Calculated properties

Calculations on Pb4ZnS5 (I4, No. 79) with HSE06 yield a mass density of 7.007 g/cm^3, a mean NN distance of 2.624 Å, a unit-cell parameter a of 9.143 Å, a c lattice constant of 5.978 Å and an average of the 5 shortest interatomic distances from the Zn site of 2.544 Å. With PBEsol, we obtain for CoPd (Pmma) (+1.5% biaxial strain in the (001) plane) a longest Co bond length in the first coordination shell of 2.676 Å and an out-of-plane strain normal to (001) of -1.323 %. With PBEsol, we obtain for Y2BiO2 (I4/mmm, No. 139) (under uniaxial strain of +3.6% in the [100] direction) (remark: doubtful) a strain energy per atom of 6.263 meV per atom. Calculations on NO2 (P-1) (at 6 GPa) with rVV10 (remark: doubtful) yield a reciprocal of the direction-averaged inverse hole effective mass of 0.923 m0. With HSE06, we obtain for MgCd2HgS4 (I-42m, No. 121) a unit-cell parameter a of 5.827 Å, a c lattice constant of 11.72 Å, a mass density of 4.824 g/cm^3, a mean NN distance of 2.490 Å, a shortest center-to-vertex distance in the Mg coordination polyhedron of 2.450 Å and a longest Mg bond length in the first coordination shell of 2.450 Å. Calculations on C11H17NS3 (P1, No. 1) with HISS (remark: doubtful) yield a reciprocal of the direction-averaged inverse hole effective mass of 4.168 m0. With HSE06, we obtain for Ag2CdSiS3Te (Cm) (+2.4% biaxial strain in the (001) plane, other dimensions held) a mean NN distance of 2.369 Å, a shortest center-to-vertex distance in the Te coordination polyhedron of 2.540 Å and a longest Te bond length in the first coordination shell of 2.844 Å. Calculations on RbAg2PS4 (I-42m, No. 121) (in the KAg2PS4 lattice) with HSE06@PBE yield a theoretical energy band gap of 2.39 eV. Calculations on HfTiZr4Sn4 (P4/m) (on the lattice of HfTiZr4Ga4) with r2SCAN yield a mean NN distance of 2.747 Å and an average of the 9 shortest interatomic distances from the Sn site of 2.819 Å. With mBJ, we obtain for SrMg2Sb2O8 (P-3, No. 147) a conduction-band effective mass of 0.69 m0. With HSE06, we obtain for Ta5VRhSb (Pmm2, No. 25) a theoretical energy band gap of 0.00 eV. With SOGGA11, we obtain for Zr4NiPd3P4 (Fmm2, No. 42) a D(E) averaged from about 0.4 eV below to about 0.4 eV above EF of 0.542 states/eV per atom.